Calculated properties

Pb3Se2Br2 (R-3m)
functional: r²SCAN
electron effective mass: 0.30 m_0

ThHfN2Te (I4mm)
functional: r²SCAN
electron effective mass: 1.47 m_0

P2S6Sn (R3, rhombohedral)
functional: r²SCAN
electron effective mass: 0.58 m_0

InGaSe2 (R3m)
functional: r2SCAN+rVV10
electron effective mass: 0.14 m_0

stibnite antimony(III) sulfide
functional: r2SCAN+D4
electron effective mass: 0.45 m_0

As2BaCs4 (P42/mcm, tetragonal)
functional: r2SCAN+rVV10
electron effective mass: 0.27 m_0

InSn2I4Cl (I4/mcm)
functional: r²SCAN
electron effective mass: 0.62 m_0

mercurous perrhenate (HgReO4) (P21/c, monoclinic)
functional: r2SCAN+rVV10
electron effective mass: 2.66 m_0